DFT results

* monoclinic HfO2 in P21/c, Y on Hf's site next to interstitial H, charge -1, spin 1/2, about C1 symmetry, nucleus: Hf with 7 O at 2.07 to 2.25 Å, 3.19 Å from the atom with the most spin: r2SCAN on HSE06 geometries (remark: hardly checked against measurements for such a metal; this charge is never the stable one; the orbital term is left out, and may be large; the isotropic part lacks core polarization) isotropic ¹⁷⁷Hf hyperfine coupling a -25.1 MHz, axial ¹⁷⁷Hf hyperfine coupling b (A∥ = a + 2b) 5.14 MHz